formula & symmetry & method & remark & enthalpy of formation [eV atom⁻¹] \\
\hline
Sr2Rh3Sn & No. 166 & vdW-DF2 & - & -0.56 \\
SrCdO2 & P4/mmm & RPA@r2SCAN & - & -2.10 \\
Hg2SnSiP4 & I-4 & DFT (PBEsol) & - & -0.04 \\
In3NbS4 & I-43m & r2SCAN meta-GGA & - & -0.67 \\
Ba2CoIn & No. 160 & HSE06 hybrid DFT & - & 0.24 \\
YNiInSi2 & I-4m2 & optB86b-vdW & - & -0.38 \\
Zn4InHg3Al4 & No. 107 & HSE06 hybrid DFT & doubtful: it includes the strain energy of another functional's geometry & 0.08 \\
Hf2TaCN & No. 160 & DFT (PBEsol) & - & -1.09 \\
TiW3 & No. 63 & PET-OMat-S (machine-learned potential) & - & -0.04 \\
Zn4SbPN6 & No. 8 & DFT (PBEsol) & - & -0.19 \\
MoRh & No. 65 & r2SCAN+SOC & - & -0.18 \\
ScPdP & No. 189 & r2SCAN meta-GGA & - & -1.33 \\
Sr2AgAs & No. 166 & r2SCAN meta-GGA & - & -0.81 \\
Zr3SeS5 & R3 & r2SCAN+D3(BJ) & - & -1.83 \\
K2HgBr3Cl & No. 8 & DFT (PBEsol) & - & -1.34 \\
Cs2AuH5 & No. 107 & r2SCAN meta-GGA & - & -0.22 \\